{"formula": "La2NiSb", "sg": "Pnma", "case": "(100) surface, ending in Sb over La and Ni", "xc": "r2SCAN+rVV10", "outer atoms move out from slab middle (Sb) [Å]": -0.03}
{"formula": "(001)-oriented Ni₂Co surface", "sg": "Immm", "case": "Ni-terminated, with Co beneath", "xc": "r²SCAN", "outer atoms move out from slab middle (Ni) [Å]": -0.08}
{"formula": "(001)-oriented VHfO₄ surface", "sg": "C2/m", "case": "O-terminated, with O and HfV beneath", "xc": "r2SCAN+U", "outer atoms move out from slab middle (O) [Å]": -0.05}
{"formula": "(011̄2)-oriented MgB₉N surface", "sg": "R3̄m", "case": "terminated by Mg (out of MgN), with N (out of MgN) and B beneath", "xc": "r²SCAN", "outer atoms move out from slab middle (Mg) [Å]": -0.42}
{"formula": "(101̄0)-oriented paralstonite BaCaC₂O₆ surface", "case": "O-terminated, with O and Ca beneath", "xc": "r²SCAN", "outer atoms move out from slab middle (O) [Å]": -0.21}
{"formula": "(201)-oriented Y₄PTe₃ surface", "sg": "Cmmm", "case": "Y-terminated, with Y₂PTe₃ beneath", "xc": "r2SCAN+rVV10", "outer atoms move out from slab middle (Y) [Å]": -0.40}
{"formula": "(101)-oriented D023 Pd₃Mn surface", "sg": "I4/mmm", "case": "terminated by half a layer of Pd, with Mn, Pd and Pd beneath", "xc": "r²SCAN", "outer atoms move out from slab middle (Pd) [Å]": -0.08}
{"formula": "Rb2PdI6", "sg": "Fm-3m", "case": "(111) surface, ending in RbI3 over Pd", "xc": "r2SCAN+rVV10", "outer atoms move out from slab middle (I) [Å]": 0.01, "outer atoms move out from slab middle (Rb) [Å]": -0.27}
{"formula": "(100)-oriented Pt₅Se₄ surface", "sg": "P2₁/c", "case": "Se-terminated, with Pt beneath", "xc": "r²SCAN", "outer atoms move out from slab middle (Se) [Å]": -0.17}
{"formula": "(110)-oriented Fe₂CsSe₃ surface", "sg": "Cmcm", "case": "Se-terminated, with Cs beneath", "xc": "r2SCAN+rVV10", "outer atoms move out from slab middle (Se) [Å]": 0.01}
{"formula": "C40 CrSi2", "sg": "P6222", "case": "(0001) surface, ending in CrSi2 over CrSi2", "xc": "r²SCAN", "outer atoms move out from slab middle (Cr) [Å]": -0.17, "outer atoms move out from slab middle (Si) [Å]": 0.05}
{"formula": "(001)-oriented C₃H₈Cl₅N₂NaO₂Os surface", "sg": "P1̄", "case": "H-terminated, with C, H, half a layer of C, half a layer of H, half a layer of C, N, N and H beneath", "xc": "r2SCAN+rVV10", "outer atoms move out from slab middle (H) [Å]": -0.01}
{"formula": "In2O(PO4)", "sg": "P-1", "case": "(01-1) surface, ending in O over O", "xc": "r²SCAN", "outer atoms move out from slab middle (O) [Å]": -0.57}
{"formula": "Ca5Ag2Ga", "sg": "I4/mcm", "case": "(110) surface, ending in half a plane of Ca4Ag2 over Ag", "xc": "r²SCAN", "outer atoms move out from slab middle (Ca) [Å]": -0.32, "outer atoms move out from slab middle (Ag) [Å]": -0.26}
{"formula": "(110)-oriented D1a Ni₄W surface", "case": "Ni-terminated, with Ni and W beneath", "xc": "r²SCAN", "outer atoms move out from slab middle (Ni) [Å]": -0.11}
{"formula": "(100)-oriented V₃Ca₂O₈ surface", "sg": "C2/m", "case": "Ca-terminated, with 4 O beneath", "xc": "r2SCAN+U", "outer atoms move out from slab middle (Ca) [Å]": -0.45}
{"formula": "(0001)-oriented Ca₂BaSb₂ surface", "sg": "P3̄m1", "case": "Ca-terminated, with Sb beneath", "xc": "r2SCAN+rVV10", "outer atoms move out from slab middle (Ca) [Å]": -0.06}
{"formula": "Ca2YGa8", "sg": "Immm", "case": "(114) surface, ending in Ga over Ga, Ga and Ca", "xc": "r²SCAN", "outer atoms move out from slab middle (Ga) [Å]": -0.26}
{"formula": "Ca2Nb2O7", "sg": "Cmc21", "case": "(110) surface, ending in O over Nb and O", "xc": "r²SCAN", "outer atoms move out from slab middle (O) [Å]": 0.16}
{"formula": "Sr-åkermanite (MgSr₂Si₂O₇)", "case": "(001) face, terminated by 2 Sr, with 2 O beneath", "xc": "r²SCAN", "outer atoms move out from slab middle (Sr) [Å]": -0.43}
{"formula": "(112̄)-oriented Ba₂CaB₂O₆ surface", "sg": "C2/m", "case": "O-terminated, with O and Ba beneath", "xc": "r²SCAN", "outer atoms move out from slab middle (O) [Å]": -0.70}
{"formula": "(201̄)-oriented Sr₂GeF₈ surface", "sg": "C2/m", "case": "F-terminated, with F and Sr beneath", "xc": "r²SCAN", "outer atoms move out from slab middle (F) [Å]": 0.07}
{"formula": "(111)-oriented B2 AgSc surface", "case": "terminated by half a layer of Ag, with Sc beneath", "xc": "r²SCAN", "outer atoms move out from slab middle (Ag) [Å]": -0.36}
{"formula": "Sc4TiN4", "sg": "I4/m", "case": "(101) surface, ending in Sc over N, Sc and N", "xc": "r²SCAN", "outer atoms move out from slab middle (Sc) [Å]": -0.11}
{"formula": "Ti5AlSb2", "sg": "I4/mcm", "case": "(101) surface, ending in Ti over Sb", "xc": "r²SCAN", "outer atoms move out from slab middle (Ti) [Å]": -0.32}
{"formula": "(101̄0)-oriented Fe₃Ca₃SbSi₂O₁₄ surface", "sg": "P321", "case": "O-terminated, with Ca beneath", "xc": "r2SCAN+U", "outer atoms move out from slab middle (O) [Å]": -0.12}
{"formula": "(100)-oriented Ti₅Ge₄ surface", "sg": "Pnma", "case": "terminated by 2 Ti, with Ge beneath", "xc": "r²SCAN", "outer atoms move out from slab middle (Ti) [Å]": -0.40}
{"formula": "(100)-oriented RhSrSb surface", "sg": "P2₁/c", "case": "Sr-terminated, with Sb beneath", "xc": "r2SCAN+rVV10", "outer atoms move out from slab middle (Sr) [Å]": -0.07}
{"formula": "(103)-oriented Ir₂Ti₂La surface", "sg": "I4/mmm", "case": "Ti-terminated, with Ir beneath", "xc": "r²SCAN", "outer atoms move out from slab middle (Ti) [Å]": 0.01}
{"formula": "(041)-oriented Fe₂Sr₃O₅ surface", "sg": "Cmmm", "case": "terminated by half a layer of O, with SrO beneath", "xc": "r2SCAN+U", "outer atoms move out from slab middle (O) [Å]": -0.30}
{"formula": "(001)-oriented GaRhY surface", "sg": "Pnma", "case": "Ga-terminated, with Rh beneath", "xc": "r²SCAN", "outer atoms move out from slab middle (Ga) [Å]": -0.14}
{"formula": "YCo3B2", "sg": "P6/mmm", "case": "(0001) surface, ending in half a plane of Co over YB2", "xc": "r²SCAN", "outer atoms move out from slab middle (Co) [Å]": -0.44}